- amorphous Al2O3 on Ga2AsSb: r2SCAN with hybrid band edges (remark: a learned potential made the glass; this method failed its lab check) CBO (barrier for electrons) 2.647 eV, VBO (barrier for holes) 4.198 eV
- CoSi2/N-terminated diamond(100) stack: r2SCAN interface energy 3.12 J m-2
- junction between In0.125Al0.875As0.0625P0.9375 and Al0.375Ga0.625As0.9375Sb0.0625, strained to GaAs (001): HSE06 + spin-orbit coupling ΔE_c (Al0.375Ga0.625As0.9375Sb0.0625 relative to In0.125Al0.875As0.0625P0.9375) 0.481 eV, ΔE_v (In0.125Al0.875As0.0625P0.9375 relative to Al0.375Ga0.625As0.9375Sb0.0625) -0.776 eV, computed energy gap of In0.125Al0.875As0.0625P0.9375 1.947 eV, computed energy gap of Al0.375Ga0.625As0.9375Sb0.0625 1.652 eV
- R-3m Sb(0001) on I-42d CuBS2(103): r2SCAN+rVV10 with HSE06 band edges (remark: this method failed a lab check: a barrier's change between two metals on one substrate) Schottky barrier height for electrons 1.36 eV, Schottky barrier height for holes 1.38 eV